Crystal; Space group; Case; Functional; Remark; Result
MoSmO4F; #14; -; hybrid DFT (HSE06); 4f levels left out; calculated electronic band gap 5.5 eV
Ti6O7; #12; neutral O vacancy (V_{O}), O-rich; DFT (r2SCAN); -; defect formation energy 5.8 eV
ordered MgTe0.5Se0.5; #160; Si on the Te site (Si_{Te}); the study of a defect (r2SCAN+rVV10, against HSE06's band edges); -; defect formation enthalpy at mid-gap E_F under the growth conditions most favourable to the defect 2.53 eV
Fe2ErSi2; #139; (105) surface plane; DFT (r2SCAN); -; work function φ 3.6 eV
ordered Cd0.2Zn0.8Te0.8Se0.2; #44; Sb on the Zn site (Sb_{Zn}); the study of a defect in HSE06 (with r2SCAN+rVV10's lattice and size correction); -; "donor ionisation energy E_C − E_D calculated with HSE06 0.67 eV; HSE06 defect acceptor level above the VBM 1.68 eV; HSE06-calculated depth ΔE of the deepest defect level from the closer of E_c and E_v 0.67 eV"
Cu15La16NaSb32; #121; -; DFT (r2SCAN); -; formation enthalpy -0.8 eV per atom
Al16Bi8PoSe31; #1; -; HSEsol; -; formation enthalpy -0.8 eV per atom
TiAs2O7; C2/c; -; hybrid DFT (HSE06); -; formation enthalpy -1.8 eV per atom